DFT results

Calculations on Rb2As3 (space group Fddd) with HSE06 hybrid DFT yield a calculated least direct gap of 1.32 eV and a density of 3.60 g/cm³.
Calculations on rhombohedral Si4BC4P (space group #160) (temperature: 300, grain: 20) with r2SCAN+rVV10 yield a lattice thermal conductivity along c at 300 K by the Boltzmann equation in r2SCAN of 309.83 W/(m K).